- triclinic Cr-Ga-Al compound CrGa12Al6 (P-1, no. 2): DFT (r2SCAN) shortest Ga–Ga bond length 2.58 Å, Ga–Al nearest-neighbor distance 2.60 Å, Cr–Ga nearest-neighbor distance 2.65 Å
- C12H20N2O (P21): r2SCAN+rVV10 mean Bader atomic volume of carbon 9.5 Å³, mean Bader atomic volume of hydrogen 6.1 Å³, mean Bader atomic volume of oxygen 14.7 Å³, mean Bader atomic volume of nitrogen 12.5 Å³
- Mn5Ge2 (Ibam): DFT (r2SCAN) plasma energy 2.63 eV, rms Fermi velocity ⟨v_F²⟩^(1/2) 2.46 ×10⁵ m/s, resistivity–mean free path product (ρλ) 19.5 ×10⁻¹⁶ Ω m², ω_p,min 1.96 eV, largest principal plasma frequency 3.52 eV, ρλ product along the best axis 12.2 ×10⁻¹⁶ Ω m²
- Ag3RuF6 (P21/c): DFT (r2SCAN) electron effective mass m_e* along the b direction 0.51 m_0, m_e* (3° from a*) 0.54 m_0, effective mass m_n* for electrons 3° away from the c axis 0.60 m_0
- cubic Sr3P2 (strontium phosphide) (Ia-3, no. 206): r2SCAN+rVV10 V_zz at the Sr nucleus -5.60 ×10²¹ V/m², EFG asymmetry parameter η at the Sr site 0.60, absolute value of eQV_zz/h at the strontium nucleus 41.3 MHz, highest pure quadrupole resonance frequency of strontium 6.68 MHz
- C10H6Cl6N2Zn (P-4b2): r2SCAN+rVV10 m_e* (DOS) 2.3 m_0, effective DOS N_c (T = 300 K) 8.9e+19 per cm³, ΔE to next CB 0.00 eV, hole effective mass m_h* 2.8 m_0, density-of-states mass m_d* for holes 6.7 m_0, N_V (300 K) 4.3e+20 per cm³
- hexagonal ZnKSeF (P6_3mc, no. 186): hybrid DFT (HSE06) theoretical direct band gap 3.16 eV, theoretical E_g (with SOC) 3.03 eV, theoretical direct band gap with SOC 3.03 eV
- tetragonal yttrium platinum copper silicide YPtCuSi2 (I-4m2, no. 119): DFT (r2SCAN) ⟨q_Bader⟩(Y) 1.75 e, ⟨q_Bader⟩(Pt) -1.69 e, ⟨q_Bader⟩(Cu) -0.11 e, ⟨q_Bader⟩(Si) 0.03 e